| Compound | Theory | Remark | Thermochemical threshold energy at 0 K [eV] |
|---|---|---|---|
| SiH2Br + Br⁻ channel of DEA to gaseous SiH2Br2 | ωB97M-V//ωB97X-D3(BJ) | not checked against measurements | 0.68 |